{"formula": "OH-terminated amorphous SiO₂ (4.1 OH nm⁻²)", "case": "reaction O-H* + Ta(NMe2)5 → O-Ta(NMe2)4* + HNMe2 (Ta(NMe2)5 = pentakis(dimethylamido)tantalum) at a full inhibitor layer of acetic acid (bound by AcOH + OH* → C2H3O2* + H2O; 3.4 per nm²), less one molecule per cell,, 1.45 nm² cell, gas at 10 Pa", "xc": "transition-state theory on optB88-vdW//r²SCAN+rVV10", "remark": "not checked against measurements; from a constrained structure, not a true saddle; one patch of a glass that a learned potential made; the slab has a lower form; with estimated vibrations", "Arrhenius activation energy Ea with the adsorbed state as initial state, T = 250 °C [eV]": 0.15, "log10 of the first-order rate constant for reaction of the adsorbed species, in s⁻¹, at 250 °C": 11.3, "log10 of the reaction probability per surface collision at 250 °C": -1.6}
{"formula": "Pt (111), bare", "case": "reaction SiMe3(NMe2) → C5H14NSi* + H* (by C-H scission; SiMe3(NMe2) = (dimethylamino)trimethylsilane), 1.07 nm² cell, gas at 10 Pa", "xc": "transition-state theory on r²SCAN+rVV10", "remark": "this method missed its lab check on sticking probabilities; its electronic state is in doubt", "Arrhenius activation energy Ea with the adsorbed state as initial state, T = 250 °C [eV]": 0.42, "log10 of the pre-exponential factor for the reaction from the adsorbed state in s⁻¹ at 250 °C": 11.7, "log10 of the first-order rate constant for reaction of the adsorbed species, in s⁻¹, at 250 °C": 7.6, "decadic logarithm of the reverse reaction rate constant, k in s⁻¹, at 250 °C": 4.3, "log10 of the reaction probability per surface collision at 250 °C": 0.0}